First-principles data

With DFT (r2SCAN), we obtain for a (001)-oriented surface of BiBO3 in Cc, #9 a surface energy per unit area of 0.67 J/m2. With DFT (r2SCAN), we obtain for the (111) surface of YThB5 in P21/c a surface energy per unit area of 1.55 J/m2. With DFT (r2SCAN), we obtain for a (10-13)-oriented surface of Lu2ZrN3 in P-3m1, #164 a surface energy per unit area of 1.81 J/m2. Calculations on a (11-25)-oriented surface of NaPt2S3 in P63mc, #186 with r2SCAN+rVV10 (remark: may be polar) yield a surface energy per unit area of 0.90 J/m2. Calculations on a (110)-oriented surface of YMnFe4 in F-43m, #216 with DFT (r2SCAN) yield a surface energy per unit area of 1.65 J/m2. With DFT (r2SCAN), we obtain for a (11-20)-oriented surface of SnGe2O6 in P-31m, #162 a surface energy per unit area of 1.52 J/m2. Calculations on a (210)-oriented surface of CoAsTe in P213, #198 (spin polarization neglected) with r2SCAN+rVV10 yield a surface energy per unit area of 1.30 J/m2. Calculations on a (112)-oriented surface of AgInS2 in P41212, #92 with DFT (r2SCAN) yield a surface energy per unit area of 0.41 J/m2. With DFT (PBEsol), we obtain for a (110)-oriented surface of BaPd5Sb4 in I-4, #82 a surface energy per unit area of 0.60 J/m2. With DFT (r2SCAN), we obtain for a (01-12)-oriented surface of MgHfS3 in R3c, #161 a surface energy per unit area of 0.65 J/m2. Calculations on a (110)-oriented surface of WTc2H in Immm, #71 with r2SCAN+rVV10 yield a surface energy per unit area of 2.72 J/m2. Calculations on a (010)-oriented surface of Na2AlNbO5 in Cc, #9 with DFT (r2SCAN) yield a surface energy per unit area of 1.19 J/m2. With r2SCAN+rVV10, we obtain for a (12-32)-oriented surface of SnS in R3m, #160 a surface energy per unit area of 0.28 J/m2. Calculations on the (02-21) surface of Co7Pt6 in R-3m with DFT (r2SCAN) yield a surface energy per unit area of 1.97 J/m2. Calculations on a (101)-oriented surface of Ni17BeGe6 in P4/nmm, #129 (spin polarization neglected) with DFT (r2SCAN) yield a surface energy per unit area of 2.15 J/m2. Calculations on a (100)-oriented surface of MgSc2O4 in Fd-3m, #227 with DFT (r2SCAN) yield a surface energy per unit area of 1.30 J/m2. Calculations on a (111)-oriented surface of Lu2HfZrAuTl3 in P4mm, #99 with DFT (r2SCAN) yield a surface energy per unit area of 1.05 J/m2. Calculations on a (10-12)-oriented surface of LiBeSb in P63mc, #186 with DFT (r2SCAN) yield a surface energy per unit area of 0.78 J/m2. With r2SCAN+rVV10, we obtain for a (10-15)-oriented surface of TiNiSb in P63mc, #186 (spin polarization neglected) a surface energy per unit area of 1.58 J/m2. With r2SCAN+rVV10, we obtain for the (11-2) surface of LiCdBS3 in Cc a surface energy per unit area of 0.53 J/m2. With DFT (r2SCAN), we obtain for a (110)-oriented surface of zinc-blende InN a surface energy per unit area of 1.53 J/m2. Calculations on the (2-1-13) surface of HgCd3Se8 in R-3 with r2SCAN+rVV10 yield a surface energy per unit area of 0.49 J/m2. With r2SCAN+rVV10, we obtain for a (103)-oriented surface of ZnB2Se4 in I-42m, #121 a surface energy per unit area of 0.40 J/m2. With DFT (r2SCAN), we obtain for a (100)-oriented surface of Be3GeSiON4 in Imm2, #44 a surface energy per unit area of 2.65 J/m2.